DFT results

compound & system & functional & remark & O K-edge XANES peak height (absolute cross section, peak 1 of 3) [Mb] & maximum cross-section σ_max of O K-edge absorption peak 2 of 3 [Mb] & σ_peak (O K-edge XAS, peak 3 of 3) [Mb] \\
\hline
low-density amorphous InGaZnO4 (5.53 g/cm³) & O atom (neighbours Zn at 1.96 Å (which has 4 O), In at 2.05 Å (6 O), In at 2.07 Å (6 O)), defect-free, melt-quenched sample 8, broadened by 1 eV, energy scale aligned to the experimental peak of ZnO & LAK with a full core hole on r²SCAN geometries & not checked against measurements; a learned potential made the glass & 1.00 & 0.75 & 0.63 \\